## PtRh2O4 (P2/m, no. 10)
DFT-r2SCAN results
formation energy: -0.7 eV per atom

## YAgOSe (P4/nmm)
DFT-r2SCAN results
density: 6.62 g/cm³
energy above competing phases: 25 meV/atom
cohesive energy: 5.25 eV/atom

## Zr6AgAu (Pm-3, no. 200)
DFT-r2SCAN results
density: 8.37 g/cm³
energy above competing phases: 34 meV/atom
cohesive energy: 5.24 eV/atom
states at Fermi level: 1.13 per eV per atom

## CeCo3B2 (P6/mmm, no. 191), spin-restricted
DFT-r2SCAN results
bulk modulus: 225 GPa

## GaO(OH) (Pca21, no. 29)
DFT-HSE06 results
calculated band gap: 5.1 eV
measured: GaO(OH) (α, Pnma): optical gap = 5.27 eV (direct allowed transition, sol-gel dip-coated film on quartz, UV-VIS absorption)

## LiIrAl2 (Fm-3m)
DFT-r2SCAN results
density: 7.78 g/cm³
energy above competing phases: -30 meV/atom
cohesive energy: 4.75 eV/atom
states at Fermi level: 0.37 per eV per atom

## Li5DyS4 (R3m, no. 160)
DFT-r2SCAN results
density: 2.96 g/cm³
energy above competing phases: 41 meV/atom

## Sr(N3)2 (I422, no. 97)
DFT-HSE06 results
calculated least direct gap: 5.22 eV

## CsSnBr3 (Pna21, no. 33)
r2SCAN+rVV10 results
volume: 38 Å³ per atom

## LiMn6In2Ga2Sn2 (Amm2, no. 38)
DFT-r2SCAN results
calculated band gap: 0.0 eV

## TaNb2Os4Ir (Pm, no. 6)
DFT-r2SCAN results
volume: 16 Å³ per atom

## RbAlSiO4 (Pna21, no. 33)
PBE0 results
calculated least direct gap: 6.92 eV
density: 3.12 g/cm³
energy above competing phases: -48 meV/atom
measured: density = 3.14 g/cm³

## K2HfI6 (C2/m, no. 12)
DFT-HSE06 results
calculated least direct gap: 3.13 eV

## dolomite-type BaTi(BO3)2 (R-3)
DFT-HSE06 results
calculated band gap: 4.2 eV

## Li2CrF4 (C2/m, no. 12)
r2SCAN+U results
density: 3.03 g/cm³

## CuBr (P6422, no. 181)
rev-vdW-DF2 results
density: 5.74 g/cm³
states at Fermi level: 0.004 per eV per atom
measured: CuBr (zincblende, F-43m): density = 5.17 g/cm³